{"formula": "N-phase sodium niobate", "case": "600 K", "xc": "DFT-r2SCAN", "wavenumber below which vibrational modes carry 50% of the heat current [cm-1]": 97, "wavenumber below which vibrational modes carry 90% of the heat current [cm-1]": 389}
{"formula": "Zn2GeSiN4", "sg": "No. 82", "case": "600 K", "xc": "DFT-r2SCAN", "wavenumber below which vibrational modes carry 50% of the heat current [cm-1]": 76, "wavenumber below which vibrational modes carry 90% of the heat current [cm-1]": 136}
{"formula": "Cd5(BO3)3Cl", "sg": "No. 8", "xc": "DFT-r2SCAN", "remark": "has imaginary modes", "most negative phonon frequency [cm-1]": -40, "highest phonon frequency ω_max [cm-1]": 1345, "highest Γ-point LO phonon wavenumber [cm-1]": 1339}
{"formula": "YNbPt2Sn2", "sg": "No. 31", "xc": "r2SCAN + spin-orbit coupling", "remark": "The undoped crystal's own electrons and holes change the coefficient by 10 μV/K or more up to 10¹⁸ per cm³ at 600 K and up to 10¹⁹ at 900 K, and the second set's often at heavier doping and lower temperature too. Those values, of which some even have their sign reversed, hang on the gap, and on giving electrons and holes the same relaxation time. HSE06 gives these bands a gap of 0.93 eV", "undoped electrical conductivity over relaxation time along the c axis at 300 K [×10¹⁸ per Ω m s]": 1.4e-05, "undoped electrical conductivity over relaxation time along the c axis at 600 K [×10¹⁸ per Ω m s]": 0.019, "undoped electrical conductivity over relaxation time along the c axis at 900 K [×10¹⁸ per Ω m s]": 0.25}